First-principles data

reaction Co(acac)2(g) + SiCl4(g) + 3 H2(g) → CoSi(s) + 2 CH2CCHCCH(g) + 4 HCl(g) + 4 H2O(g), acac: acetylacetonate by ωB97M-V with measured sublimation enthalpies and rev-vdW-DF2's formation energy of the solid (remark: this method missed its lab check) -> ΔH_298K for the reaction 8.92 eV
reaction RuCp2(g) + 15 H2(g) → Ru(s) + 10 CH4(g) by CCSD(T) with measured sublimation enthalpies -> ΔH_298K for the reaction -10.17 eV